Computed values

monoclinic SrCH$_{2}$O$_{3}$Cl (C2/m)
functional: MACE-MPA-0 (machine-learned potential)
shear modulus (Hill average): 14.30 GPa
Young's modulus (Hill average): 37.14 GPa
highest zone-centre vibration of the computed cell: 3299 cm⁻¹
Poisson's ratio (Hill average): 0.299
longitudinal speed of sound in a polycrystal: 4.299 km/s
transverse speed of sound in a polycrystal: 2.303 km/s